First-principles data

orthorhombic C2H6Br5SeTa [Cmc21] by r2SCAN+D3(BJ) => harmonic mean of the directional hole effective masses 2.362 m₀
C6H6AlIO2 [P-1], at 2 GPa by rVV10 (remark: doubtful) => harmonic mean of the directional hole effective masses 2.390 m₀
tetragonal ordered HfGe0.5Si0.5O4 [I-4] by PBEsol (remark: doubtful) => harmonic mean of the directional hole effective masses 1.422 m₀
trigonal Ag3AlGa2S6 [P31c] by PBEsol => harmonic mean of the directional hole effective masses 0.575 m₀, polycrystalline shear modulus in the Voigt-Reuss-Hill approximation 28.90 GPa, E_VRH 77.87 GPa, highest Gamma-point phonon wavenumber of the calculated cell 408.3 cm⁻¹, median energy of optical transitions 4.452 eV, energy difference ΔE with respect to the P31m arrangement having 67% dissimilar-atom pairs -0.036 meV atom⁻¹
hexagonal OsN3O3Br [P63mc] by HISS (remark: doubtful) => harmonic mean of the directional hole effective masses 2.927 m₀
monoclinic C8H8Br4 [P21/c] by r2SCAN+rVV10+SOC => harmonic mean of the directional hole effective masses 1.466 m₀
tetragonal cesium tetrabromomanganate(II) [I4/mmm] by r2SCAN+rVV10 (remark: not the ground state) => harmonic mean of the directional hole effective masses 0.522 m₀, largest local spin magnetic moment μ_spin 4.627 μ_B
monoclinic ordered Ag2GeS2Te0.5Se0.5 [Cm], -1% equibiaxial strain in (001) by PBEsol (remark: doubtful) => harmonic mean of the directional hole effective masses 0.685 m₀
MgB2Te4 [I4/m] by LMBJ => harmonic mean of the directional hole effective masses 0.467 m₀
monoclinic Sr2LuNbO6 [C2/m] by PBEsol => harmonic mean of the directional hole effective masses 0.851 m₀, polycrystalline shear modulus in the Voigt-Reuss-Hill approximation 72.53 GPa, E_VRH 187.8 GPa, Poisson's ratio from the Hill-averaged bulk and shear moduli 0.294, polycrystalline longitudinal sound velocity 6.160 km s⁻¹
orthorhombic trifluorophosphine [Ama2], -0.75% equibiaxial strain in (100) by rev-vdW-DF2 (remark: doubtful) => harmonic mean of the directional hole effective masses 6.207 m₀
tetragonal CH4N2Se [P4/nmm], at a pressure of 2 GPa by GLLB-SC => harmonic mean of the directional hole effective masses 1.781 m₀
rhombohedral Cd3MnTe4 [R3m] by r2SCAN => harmonic mean of the directional hole effective masses 0.260 m₀, largest local spin magnetic moment μ_spin 4.444 μ_B
monoclinic Mo3Se5Te [Cm] by GFN1-xTB (tight binding) (remark: doubtful: it relaxed to a cell whose proportions differ from the given one's by over 8%) => harmonic mean of the directional hole effective masses 0.781 m₀
MgIn2SeSTe2 [Pc] by PBEsol => harmonic mean of the directional hole effective masses 0.245 m₀, energy difference ΔE with respect to the P1 arrangement having 67% dissimilar-atom pairs 10.54 meV atom⁻¹
monoclinic C5H3Cl2HgI2P [C2/c] by r2SCAN+D3(BJ) => harmonic mean of the directional hole effective masses 0.868 m₀
monoclinic C10H2I2O2S2 [P21/c], at a pressure of 1.5 GPa by MS-PBEl => harmonic mean of the directional hole effective masses 1.281 m₀
ZrSn4S7Se3 [P3m1] by SOGGA => harmonic mean of the directional hole effective masses 0.314 m₀
β-lithium orthotantalate, under uniaxial strain of +1% in the [001] direction by r2SCAN (remark: doubtful) => harmonic mean of the directional hole effective masses 1.943 m₀
NaBe4P3 [R-3m] by r2SCAN => harmonic mean of the directional hole effective masses 0.437 m₀
monoclinic CdGeI4 [C2/m] by LDA (remark: doubtful) => harmonic mean of the directional hole effective masses 0.816 m₀
triclinic C3H6N8 [P-1], at a pressure of 3 GPa by r2SCAN+D3(BJ)-ATM => harmonic mean of the directional hole effective masses 3.137 m₀
monoclinic C2I4O2Pt2 [C2/c], -0.8% equibiaxial strain in (010) by rVV10 (remark: doubtful) => harmonic mean of the directional hole effective masses 1.952 m₀
monoclinic C2H12F6N6Ti [C2/m] by LDA (remark: doubtful) => harmonic mean of the directional hole effective masses 2.284 m₀
tetragonal ordered Sn0.1Ge0.3Si0.6 [I-4m2] by PBEsol (remark: doubtful: the gap is so narrow that the bands may be inverted) => harmonic mean of the directional hole effective masses 0.146 m₀
CdZn4S3Te2 [Imm2] by SCAN => harmonic mean of the directional hole effective masses 0.526 m₀
TlLuTe2 [P63/mmc] by BEEF-vdW => harmonic mean of the directional hole effective masses 0.248 m₀
cubic SbAuF6 [Fm-3m] by r2SCAN (remark: doubtful) => harmonic mean of the directional hole effective masses 2.361 m₀
tetragonal Li4NI [P4/nmm] by rev-vdW-DF2 => harmonic mean of the directional hole effective masses 1.041 m₀
rhombohedral OsTlBr6 [R-3m], under uniaxial strain of -0.75% in the [11-20] direction by r2SCAN => harmonic mean of the directional hole effective masses 1.392 m₀, largest local spin magnetic moment μ_spin 1.988 μ_B
tetragonal KHBr2 [I4/mcm], [001]–[100] shear strain: +4.5% by PBEsol (remark: doubtful) => harmonic mean of the directional hole effective masses 0.976 m₀
tetragonal carbon disulphide [P42/mnm] by LDA (remark: doubtful) => harmonic mean of the directional hole effective masses 0.953 m₀